Simulation summary

* Al8Ru3FeTi4 (P-43m, cubic): MACE-MPA-0+D3(BJ) (machine-learned potential) E_f -0.5 eV/atom
* FeGa3 (P42/mnm), Ta substituting for Ga (2-fold site), 1 in 24: DFT (PBEsol) unit cell dimension a 6.247 Å, cell length c 6.304 Å, mean dopant–neighbour distance over the 2 closest atoms 2.471 Å, change in average atomic volume -0.174 %
* PbSn3 (I-42d, tetragonal): r2SCAN meta-GGA mass density 8.074 g/cm^3, average distance from each atom to its closest neighbor 3.049 Å, unit cell dimension a 8.456 Å, cell length c 6.482 Å, avg. distance from Sn to its 6 NNs 3.127 Å, avg. distance from Pb to its 6 NNs 3.213 Å
* InPd3Ba2 (R-3m, rhombohedral), Va_{In}× defect, periodic cell with 24 atoms: DFT-LDA near-Fermi-level density of states (DOS, window half-width ≈ 0.4 eV) 0.489 states/eV per atom
* InScN2 (Pmma, orthorhombic): vdW-DF-cx (remark: doubtful) directionally averaged hole effective mass (harmonic mean) 0.529 m_0
* Ge2C (P21, monoclinic): optB86b-vdW near-Fermi-level density of states (DOS, window half-width ≈ 0.4 eV) 0.126 states/eV per atom
* Al2GeTe (I-42d): r2SCAN meta-GGA (remark: doubtful) m_e* 0.33 m_0
* LaSr2Te3(11-20) surface (P-3m1, trigonal), 9.2 Å thick film: vdW-DF near-Fermi-level density of states (DOS, window half-width ≈ 0.2 eV) 0.394 states/eV per atom